First-principles data

amorphous InGaZnO4 of low density (5.53 g/cm³), In atom (bonded to 4 O; 3.39 Å from the defect) at an O vacancy (charge 0; the missing O was bonded to 1 In, 1 Ga and 1 Zn; nearest metals Zn at 2.2 Å, In at 2.2 Å, Ga at 2.6 Å, Zn at 3.2 Å and Zn at 3.3 Å)
functional: r²SCAN
remark: not checked against measurements; a learned potential made the glass; it may ionize in a larger cell; with the core hole its sign may differ
initial-state chemical shift of the In 1s binding energy from its mean in the defect-free film: 0.10 eV
defect-induced initial-state shift in the In 1s binding energy of the same atom: -0.15 eV